First-principles data

Q: What does revPBE give for a neutral Ga-on-In antisite (site 2 of 2) in In2GaAlN4 (P3m1) (32-atom cell)?
A: The theoretical widest band gap in the vicinity of the Fermi level is 0.843 eV and the theoretical HOMO-LUMO energy gap ΔEHL is 0.843 eV.

Task: estimate the PBE result for a neutral Cu vacancy in AlCu (R-3m) (32-atom cell) (remark: doubtful: the k-mesh, or the interpolation on it, may be too coarse).
Answer: average DOS within approximately ±0.4 eV of the Fermi level 0.323 states/eV per atom

Q: What does PBE give for the (11-20) WRu surface (R-3m) (8.3 Å thick film)?
A: The average DOS within approximately ±0.2 eV of the Fermi level is 0.929 states/eV per atom.

Q: What does PBE give for the (1 1 0) MoOS surface (F-43m) (9.8 Å thick film)?
A: The maximum local spin moment is 1.341 Bohr magnetons.

Q: What does PBE give for V_Hg^0 (next to 3 S and 1 Se) in HgZnSSe (P3m1) (32-site supercell, all Δμ = 0 relative to the elemental phases) (remark: doubtful: it includes the strain energy of another functional's geometry)?
A: The formation enthalpy is 1.03 eV.

Q: What does PBE give for Fe2NiO3 (I4/mmm)?
A: The cell parameter a is 2.978 Å, the c is 13.02 Å, the density is 6.279 g/cc, the mean NN distance is 2.077 Å and the closest atom–atom distance is 2.041 Å.

Q: What does PBE give for HfZrS4 (I-4m2)?
A: The formation energy from the elements is -1.46 eV per atom.

Q: What does r2SCAN give for V_B^0 in orthorhombic OsB2 (boron-rich, 24 atoms/cell)?
A: The formation enthalpy is 0.95 eV.

Q: What does LDA give for S_N (site 1 of 5) in YSc3AlN5 (R3m) (1 in every 15 substituted)?
A: The theoretical HOMO-LUMO energy gap ΔEHL is 0.000 eV.

Q: What does r2SCAN give for TiSn3S4Te4 (R3m)?
A: The theoretical bandgap is 0.00 eV.

Task: estimate the LDA result for Ni_In^0 in Ni3InBi (P-6m2) (30-site supercell, all Δμ = 0 relative to the elemental phases) (remark: doubtful: it includes the strain energy of another functional's geometry).
Answer: formation enthalpy 2.74 eV

Q: What does PBE+D2 give for the (1 1 0) SiSn surface (F-43m) (10.7 Å slab, dangling bonds saturated with H)?
A: The E_vac − E_VBM is 4.56 eV.

Task: estimate the PBEsol result for V_Hf^0 (15-fold site) in Hf5Ga3 (P6_3/mcm) (periodic cell with 32 atoms) (remark: doubtful: the average over energy may be far from the value at the Fermi level itself, and can even change the other way).
Answer: average DOS within approximately ±0.4 eV of the Fermi level 0.777 states/eV per atom

Task: estimate the HSE06@PBE result for the (101) surface of rutile MgF2 (P42/mnm) (5.2 Å film).
Answer: electron affinity (EA) 1.96 eV

Q: What does r2SCAN give for a sheet of TiPtSe3Te (remark: doubtful)?
A: The average DOS within approximately ±0.4 eV of the Fermi level is 0.190 states/eV per atom.

Task: estimate the rev-vdW-DF2 result for a sheet of BAs (P63/mmc) (4 layers).
Answer: electron affinity (EA) 5.09 eV

Q: What does PBEsol give for TaWO4 (Cmmm)?
A: The atomic volume is 11.3 Å^3/atom.

Q: What does PET-MAD-S 1.6 (machine-learned potential) give for CdInS2Br (C2/m)?
A: The formation energy from the elements is -0.88 eV per atom.

Q: What does PBEsol give for NbW2MoSi8 (Cmmm)?
A: The formation energy from the elements is -0.52 eV per atom.

Q: What does PBE give for the (0 1 0) Zn4S3Se surface (Cm) (3.9 Å thick film)?
A: The E_vac − E_VBM is 6.06 eV.

Q: What does PET-OMat-S (machine-learned potential) give for In5P3As2 (I-4m2)?
A: The lowest optical phonon frequency at Γ (imaginary shown as negative) is 46.34 cm-1.

Task: estimate the PBEsol result for the (0 1 0) PtPdTe4 surface (C2/m) (8.1 Å thick film).
Answer: mean NN distance 2.618 Å, height difference between the highest and lowest nuclei in the film 6.133 Å and closest atom–atom distance 2.574 Å

Task: estimate the PBE result for Mo3GeSi5 (Cm).
Answer: average DOS within approximately ±0.4 eV of the Fermi level 0.149 states/eV per atom

Q: What does PET-MAD-S 1.6 (machine-learned potential) give for NbVN2 (P3m1)?
A: The Voigt–Reuss–Hill shear modulus is 38.02 GPa, the Hill Young's modulus EH is 108.0 GPa, the stiffness matrix element C11 is 274.6 GPa, the stiffness matrix element C12 is 190.7 GPa, the stiffness matrix element C13 is 192.3 GPa and the stiffness matrix element C33 is 345.4 GPa.

Q: What does PBE+D3(BJ) give for V_Al^0 in AlAs (periodic cell with 32 atoms) (remark: doubtful: the moment doesn't fit the electron count, so bands are partly filled on this k-mesh)?
A: The total magnetization of the cell is 1.889 Bohr magnetons and the maximum local spin moment is 0.359 Bohr magnetons.

Q: What does PBEsol give for a neutral Sc vacancy in ScInN2 (P4/mmm) (32-atom cell, from the pure elements)?
A: The formation enthalpy is 8.85 eV.

Q: What does HSE06@PBE give for CuPt-ordered InGaP2 (R3m)?
A: The theoretical bandgap is 1.45 eV.
Experimentally, it has a band gap of 1.85 eV (CuPt-ordered, 298 K, ordered alloy, smallest gap observed).

Q: What does PBEsol give for YGaAl2O6 (R3) (remark: doubtful)?
A: The directionally averaged hole effective mass (harmonic mean) is 2.140 m0.

Q: What does PW91 give for In2AlP3 (I-4m2)?
A: The theoretical smallest direct gap is 1.521 eV.

Task: estimate the HSE06@PBE result for the (0 1 0) monoclinic ZnWO4 surface (17.5 Å thick film).
Answer: E_vac − E_VBM 8.47 eV

Q: What does HSE06@PBE give for the (001) surface of Ruddlesden-Popper Ba2ZrO4 (I4/mmm) (20.2 Å film)?
A: The theoretical smallest direct gap is 4.343 eV.

Task: estimate the HSE06 result for Li2MgZrO4 (I-4m2).
Answer: theoretical smallest direct gap 4.934 eV